Computed values

formula, functional, remark, result
"silicon-hydrogen glass (73 at.% Si and 27 at.% H, 2.068 g/cm3)", r²SCAN with HSE06's shift, a learned potential made the glass; this method failed a lab check: refractive index, refractive index at a wavelength of 633 nm 3.594
In0.69Zn0.19Ga0.12Ox glass, r²SCAN, a learned potential made the glass, static dielectric constant ε_0 15.7
Zr0.58La0.3Si0.12O1.85 glass, r²SCAN, a learned potential made the glass, static dielectric constant ε_0 23.1
B0.65Al0.18Zr0.17O1.59 glass, r²SCAN+rVV10, a learned potential made the glass, volumetric mass density 2.857 g/cm3; tensile modulus 64.2 GPa; average cation coordination number 3.89; average bond length 1.672 Å; energy of formation -2.84 eV atom⁻¹
Sn0.64Al0.36O1.82 glass, r²SCAN with HSE06's shift, a learned potential made the glass, calculated optical band gap (Tauc) 2.85 eV; refractive index at a wavelength of 633 nm 1.944
Si0.59B0.16P0.14Li0.11O1.82 glass, r²SCAN+rVV10, a learned potential made the glass, volumetric mass density 2.218 g/cm3; tensile modulus 54.7 GPa; average cation coordination number 3.82; average bond length 1.614 Å; energy of formation -2.75 eV atom⁻¹
Hf0.85Mg0.1La0.05O1.88 glass, r²SCAN, a learned potential made the glass, static dielectric constant ε_0 19.4
non-crystalline Fe0.65Si0.1P0.25, r²SCAN, a learned potential made the glass, volumetric mass density 6.645 g/cm3; mean coordination 11.4; average bond length 2.524 Å; energy of formation -0.157 eV atom⁻¹
Al0.55Ba0.25Zr0.2O1.48 glass, r²SCAN with HSE06's shift, a learned potential made the glass, calculated optical band gap (Tauc) 5.51 eV; refractive index at a wavelength of 633 nm 1.774
amorphous Al72Sr28 oxide, r²SCAN, a learned potential made the glass, static dielectric constant ε_0 9.60
Zn0.71Ge0.19Sn0.1O1.29 glass, r²SCAN+rVV10, a learned potential made the glass, volumetric mass density 5.418 g/cm3; tensile modulus 87.3 GPa; average cation coordination number 4.39; average bond length 1.962 Å; energy of formation -1.64 eV atom⁻¹
"N-Si-C glass (47 at.% Si and 5 at.% C, balance N, 2.878 g/cm3)", r²SCAN with HSE06's shift, a learned potential made the glass; this method failed a lab check: refractive index, refractive index at a wavelength of 633 nm 2.305